Simulation summary

compound  case  functional  remark  result
polar orthorhombic (Pca21) Hf₀.₅Zr₀.₅O₂ with Te on 6.25% of the cation sites  zero external stress, one special quasi-random Hf₁₅Zr₁₅Te₂O₆₄ cell, domain-wall-free switching with interchange of the spacer and polar layers  r²SCAN  not checked against measurements  end-point energy difference of the switching path (final minus initial) at fixed dopant arrangement -0.1 meV per formula unit; P_s along c (ΔP/2) 47.8 μC/cm²
polar orthorhombic (Pca21) Hf0.5Zr0.5O2 with Si on 6.25% of the cation sites  (111) film at -1% biaxial strain, one quasi-random Hf15Zr15Si2O64 cell, uniform polarization reversal with the polar and spacer layers swapping roles  r2SCAN+rVV10  not checked against measurements  end-point energy difference of the switching path (final minus initial) at fixed dopant arrangement -0.7 meV per formula unit; P_s along c (ΔP/2) 41.7 μC/cm²; spontaneous polarisation normal to the film surface, P_s,⊥ 24.7 μC/cm²
polar orthorhombic (Pca21) HfO2 with Ce on 6.25% of the cation sites  (111) film at -1% biaxial strain, one quasi-random Hf30Ce2O64 cell, uniform polarization reversal with the polar and spacer layers swapping roles  GGA-PBEsol  not checked against measurements  end-point energy difference of the switching path (final minus initial) at fixed dopant arrangement 0.0 meV per formula unit; P_s along c (ΔP/2) 53.2 μC/cm²
polar orthorhombic (Pca21) ZrO₂ with Sc on 6.25% of the cation sites and compensating vacancies on 1.56% of the O sites  (001) layer under equibiaxial strain of +2%, one Zr₃₀Sc₂O₆₃ special quasi-random cell, domain-wall-free polarization reversal through the tetragonal phase  DFT-LDA  not checked against measurements; the tetragonal structure is no minimum here, so the path may pass by others  end-point energy difference of the switching path (final minus initial) at fixed dopant arrangement 4.2 meV per formula unit; P_s along c (ΔP/2) 46.7 μC/cm²